{"compound": "bare Ir(111)", "system": "surface Ir atom (bonded to 9 Ir, and to O of the adsorbate; level with the adsorbate-free surface's top heavy atom) beside intact adsorbed COS, coverage 0.98 per nm²", "method": "r2SCAN ΔSCF on r2SCAN+rVV10 geometries", "remark": "its lab check passed, but had no case like this; at best metastable, as a reacted form is lower", "core-level Ir 4f7/2 binding energy (from the Fermi level, calibrated to one measured line) [eV]": 60.58, "core-level Ir 4f7/2 binding-energy shift (relative to the substrate's own line) [eV]": -0.23, "initial-state part of the Ir 4f7/2 shift (relative to the substrate's own line) [eV]": -0.22, "final-state (screening) part of the Ir 4f7/2 shift (relative to the substrate's own line) [eV]": -0.01}
{"compound": "alpha-quartz SiO2", "space_group": "P3221", "system": "Tc on Si's site, charge +2, spin 1/2, about C2 symmetry, nucleus: Si with 4 O at 1.60 to 1.64 Å, 4.39 Å from the atom with the most spin, mean of 2 alike", "method": "PBEsol on HSE06 geometries", "remark": "the isotropic part lacks core polarization", "isotropic ²⁹Si hyperfine coupling a [MHz]": -0.22, "axial ²⁹Si hyperfine coupling b (A∥ = a + 2b) [MHz]": -0.17}
{"compound": "near-interfacial V_O in an amorphous HfO2/In3GaZn2O8 bilayer, both layers amorphous", "system": "site with 1 Ga, 2 In and 1 Zn neighbors in amorphous In3GaZn2O8, 6.4 Å away from interface 1", "method": "DFT-r2SCAN", "remark": "one site in one model; one charge is only metastable; not converged with the cell's size; a lower structure may be missing; the same calculation in HSE06 missed its lab check", "transition level above valence band of amorphous In3GaZn2O8 (+2/+1) [eV]": 2.63}
{"compound": "bare TiN(100)", "system": "Cl atom (bonded to Si, and to Ti of the surface; one of 3 alike) of intact adsorbed SiHCl3, coverage 0.86 per nm²", "method": "RPBE ΔSCF on r2SCAN+rVV10 geometries", "remark": "its lab check passed, but had no case like this; at best metastable, as a reacted form is lower", "core-level Cl 2p3/2 binding energy (from the Fermi level, calibrated to one measured line) [eV]": 199.78}
{"compound": "CuAu-I ordered GaInAs2", "system": "substitutional C on the As site, In and Ga in alternate (001) planes (the real alloy is mostly random), charge -1, C2v symmetry, local vibrational mode: the 3rd highest of 3", "method": "RPBE at r2SCAN's lattice", "harmonic wavenumber (64-site cell, one k-point) [cm-1]": 497}
{"compound": "anatase (TiO2)", "system": "substitutional Sn on the Ti site, charge +1, spin 1/2, about C2v symmetry, nucleus: Ti with 6 O at 1.81 to 2.13 Å, 2.13 Å from the atom with the most spin, mean of 2 alike", "method": "DFT-HSE06", "net p spin on the atom (in its PAW sphere) [electrons]": -0.003, "net d spin on the atom (in its PAW sphere) [electrons]": -0.019}
{"compound": "B-Ta2O5", "space_group": "C2/c", "system": "substitutional Si on the Ta site, chemical potentials referenced to the elemental phases", "method": "rev-vdW-DF2 with HSE06 band edges", "remark": "not checked against measurements", "formation energy with Fermi level in mid gap [eV]": 2.94, "most stable charge with Fermi level in mid gap [e]": -1}
{"compound": "TiC", "space_group": "Fm-3m", "system": "randomly placed N atoms on C sites, 5.8 per 100 lattice sites, or 12% of the C sites", "method": "DFT-PBEsol", "shortest distance from N to the nearest N [Å]": 2.97, "shortest distance from N to the nearest C [Å]": 2.99, "shortest distance from N to the nearest Ti [Å]": 2.11, "shortest distance from C to the nearest C [Å]": 2.99, "shortest distance from C to the nearest Ti [Å]": 2.08, "shortest distance from Ti to the nearest Ti [Å]": 3.01}
{"compound": "Ru", "space_group": "P63/mmc", "system": "step along [-12-10] on the (10-10) surface, unreconstructed, terrace ending in a close pair of planes, one layer high, from the vicinal (40-41) surface with terraces 16.9 Å wide, lowest-energy edge termination in PBEsol, whose least coordinated atom is Ru with 8 neighbours", "method": "RPBE on rescaled PBEsol geometries", "remark": "such dipoles came out smaller than the few measured ones", "step dipole moment per period (positive if it lowers the work function) [D]": -0.026}
{"compound": "L12 SnPd3", "system": "r2SCAN lattice parameters and atomic positions", "method": "LAK", "mean Fermi velocity [×10⁵ m/s]": 5.43}
{"compound": "aqueous [Pd(OH)(H2O)3]⁺", "system": "square planar, singlet", "method": "B3LYP-D4/C-PCM with 12 explicit outer waters", "mean bond length from Pd to hydroxide [Å]": 1.992, "mean bond length from Pd to water [Å]": 2.061, "mean number of hydrogen bonds donated to the outer waters": 7, "mean number of hydrogen bonds accepted from the outer waters": 3.7}
{"compound": "low-density a-InGaZnO4 model with ρ = 5.53 g·cm⁻³", "system": "O atom (bonded to 3 Ga; 2.17 Å from the defect) at an O vacancy (charge +2; the missing O was bonded to 1 In, 1 Ga and 1 Zn; nearest metals Ga at 2.0 Å, Zn at 2.1 Å, In at 2.3 Å, Ga at 2.6 Å and Ga at 3.3 Å)", "method": "DFT-r2SCAN", "remark": "not checked against measurements; a learned potential made the glass; includes a lasting rearrangement of the glass; without the cell's charged background, about 0.2 eV higher per unit of positive charge; with the core hole its sign may differ", "initial-state O 1s binding-energy shift (relative to its element's mean in the defect-free film) [eV]": 1.06, "initial-state O 1s binding-energy shift (relative to the same atom without the defect) [eV]": 0.20}